Computed values

NbS₂Cl₂ (C2/m) was studied in r2SCAN+D4, where its magnetization M equals 0.0 μB/atom.
Within r2SCAN+rVV10, MgAlGe (P4/nmm) is found to have a calculated energy gap of 0.0 eV.
Within an independent-particle absorption spectrum with spin-orbit coupling (r2SCAN, with r2SCAN+rVV10's shift), Bi₂AuGeSe₅ (P2/m) (gap: own, wavelength: 589, thickness: 500) is found to have a calculated optical absorption edge minus bandgap (with SOC) of 0.29 eV, a refractive index n at 589 nm (with SOC) of 4.49 and a birefringence at 589 nm with SOC of 0.634.
CuCl (I4₁/amd) (temperature: 600, doping: 21) was studied in a constant relaxation time in r2SCAN with spin-orbit coupling, where its Seebeck coefficient at 600 K and a hole concentration of 10²¹ cm⁻³ in the constant relaxation time approximation equals 239 μV K⁻¹.
MoTeO₅ (Ima2) was studied in r2SCAN+rVV10, where its formation energy per atom equals -1.6 eV/atom.
NaBa₂Tl₉ (P4/mmm) was studied in DFT-PBEsol, where its formation energy per atom equals -0.2 eV/atom.
Within a calculation of effective masses (r2SCAN on HSE06's structure, without spin-orbit coupling), Sr₂SnSiO₆ (Fm3̄m) is found to have an average hole effective mass of 1.72 m0, an electron density-of-states effective mass of 0.30 m0, a lightest principal electron mass of 0.30 m0, an electron effective mass in the heaviest direction of 0.30 m0, an energy separation to the next conduction band at the CBM of 3.24 eV and a valence-band DOS effective mass of 4.77 m0.
Within Boltzmann equation in PET-MAD, on a structure that the potential relaxed and DFT didn't, KReO₄ (I4₁/a) (temperature: 300) is found to have a proportion of lattice thermal conductivity due to interband phonon tunnelling at room temperature (Boltzmann transport, machine-learned interatomic potential) of 21 %, a relative contribution of four-phonon processes to the scattering of heat-carrying modes at room temperature, from the Boltzmann transport equation with a machine-learned potential of 16 % and a phonon mean free path at 50% cumulative lattice thermal conductivity at room temperature (BTE, machine-learning potential) of 9.3 nm.
CuInAl₄S₈ (R3m) was studied in r2SCAN+rVV10, where its formation energy per atom equals -1.1 eV/atom.
SrSnSeS (I4̄m2) was studied in r2SCAN with independent particles and vdW-DF3-opt2's gap, where absorption reaches 1 per μm (remark: by direct transitions alone, 0.05 eV above the indirect gap), where its optical absorption edge taken at α = 1 μm⁻¹ equals 0.90 eV.
Within a sum over the Fermi surface (r2SCAN on LDA's structure, without spin-orbit coupling), Sr2Ni5Ge3 (R-3m) is found to have a directionally averaged Drude plasma energy of 4.98 eV, a max. eigenvalue of the ωp tensor of 6.09 eV, a Fermi velocity (RMS average) of 5.72 10⁵ m/s, a resistivity–MFP product of 12.3 10⁻¹⁶ Ω m², a product of bulk resistivity and mean free path along the most favourable axis of 8.3 10⁻¹⁶ Ω m² and a signed spin polarisation of the current (majority +, minority −) of 0.0 %.
Within DD-r2SCANH with spin-orbit coupling, RbAg₂PO₄ (I4̄2m) is found to have a calculated energy gap of 4.1 eV.